First-principles data

Pt (Fm-3m), step along [011] on the (100) surface, unreconstructed, one layer high, from the vicinal (3 -1 1) surface with terraces 4.2 Å wide by DFT (PBEsol) (remark: the same calculation in r2SCAN+rVV10 missed its lab check) → energy to form one repeat length of step edge 134 meV, step energy per unit length 48.2 meV/Å
metallic rhodium (Fm3̄m), step along [1-10] on the (110) surface, vicinal model: unreconstructed (7 7 1̄), single-height steps, terrace width = 13.2 Å by RPBE on rescaled PBEsol geometries (remark: the same calculation in r2SCAN+rVV10 missed its lab check; not converged with the slab's thickness or the k-mesh) → energy to form one repeat length of step edge -5 meV, step energy per unit length -1.8 meV/Å
Ni (Fm-3m), B step (close-packed, with a triangular microfacet) on the (111) surface, unreconstructed, one layer high, from the vicinal (331) surface with terraces 5.0 Å wide by LDA on rescaled PBEsol geometries (remark: the same calculation in r2SCAN+rVV10 missed its lab check) → energy to form one repeat length of step edge 454 meV, step energy per unit length 187.5 meV/Å